Calculated properties

1. rhombohedral Au4GaPb (R3, #146): WC calculated band gap 0.00 eV
2. InAl3P4 (R3m): GW (G₀W₀@PBE) calculated band gap 1.90 eV
3. orthorhombic FeNa2O4 (Cmcm, #63), ferromagnetic configuration: PBE calculated band gap 0.60 eV
4. Ga2InN3 (P3m1): PBEsol calculated band gap 0.43 eV
5. trigonal GeO8Si3 (P3, #143), -0.5% isotropic strain within the (0001) plane: PBEsol calculated band gap 5.07 eV
6. anti-CdCl2-type Cs2O, at 1.5 GPa: PBE0 calculated band gap 3.21 eV; vs experimental value: Cs2O (R-3m): band gap 2.1 eV (n-type, approximate)
7. trigonal Ga3InN6Y2 (P31m, #157), ε_biax = -3% in the (0001) plane, all other strains zero: HSE06@PBE calculated band gap 2.26 eV
8. FeNiO2 (C2/m), +1% uniaxial strain along [010]: RPBE calculated band gap 0.00 eV